First-principles data

r2SCAN+rVV10 gives Ba12Pd5Ag [C2/m] a mean atoms-in-molecules (AIM) charge on Ba of 0.80 e, a mean atoms-in-molecules (AIM) charge on Pd of -1.65 e and a mean atoms-in-molecules (AIM) charge on Ag of -1.37 e.
r2SCAN+rVV10 gives RbTiSeS2 [P-1] a mean atoms-in-molecules (AIM) charge on Rb of 0.82 e, a mean atoms-in-molecules (AIM) charge on Ti of 1.81 e, a mean atoms-in-molecules (AIM) charge on Se of -0.58 e and a mean atoms-in-molecules (AIM) charge on S of -1.03 e.
r2SCAN+rVV10 predicts that Na4Sr2GeP4 [Cc] has a mean atoms-in-molecules (AIM) charge on Na of 0.82 e, a mean atoms-in-molecules (AIM) charge on Sr of 1.40 e, a mean atoms-in-molecules (AIM) charge on Ge of 0.56 e and a mean atoms-in-molecules (AIM) charge on P of -1.66 e.
r²SCAN gives Sc2RuCu [P4/mmm] a mean atoms-in-molecules (AIM) charge on Sc of 1.49 e, a mean atoms-in-molecules (AIM) charge on Ru of -1.78 e and a mean atoms-in-molecules (AIM) charge on Cu of -1.20 e.
r²SCAN predicts that Ni2Au2Zn3 [C2/m] has a mean atoms-in-molecules (AIM) charge on Ni of -0.03 e, a mean atoms-in-molecules (AIM) charge on Au of -0.64 e and a mean atoms-in-molecules (AIM) charge on Zn of 0.44 e.
r²SCAN predicts that Zr6CoSn2 [P-62m] has a mean atoms-in-molecules (AIM) charge on Zr of 0.95 e, a mean atoms-in-molecules (AIM) charge on Co of -2.25 e and a mean atoms-in-molecules (AIM) charge on Sn of -1.73 e.
r²SCAN gives TaCrNi14 [P4/mmm] a mean atoms-in-molecules (AIM) charge on Ta of 1.33 e, a mean atoms-in-molecules (AIM) charge on Cr of 0.89 e and a mean atoms-in-molecules (AIM) charge on Ni of -0.16 e.
r²SCAN predicts that Ba2InSn7 [P-4m2] has a mean atoms-in-molecules (AIM) charge on Ba of 1.31 e, a mean atoms-in-molecules (AIM) charge on In of -0.17 e and a mean atoms-in-molecules (AIM) charge on Sn of -0.35 e.